Crystal & Case & Method & Remark & Mean bond length of peroxide O bound to 1 cation (at the face with the higher vacuum level) [Å] & Mean Bader charge of peroxide O bound to 1 cation (at the face with the higher vacuum level) [e] & Mean bond length of peroxide O bound to 2 cations (at the face with the higher vacuum level) [Å] & Mean Bader charge of peroxide O bound to 2 cations (at the face with the higher vacuum level) [e] \\
\hline
a free-standing (111) film of 5 cation layers cut from monoclinic (P21/c) Hf0.5Zr0.5O2 & Hf and Zr in alternate planes, with 1 × (O added as a peroxide) on each face per 49 Å² cell & r2SCAN+rVV10 & not checked against measurements & 2.13 & -0.64 & 2.15 & -0.75 \\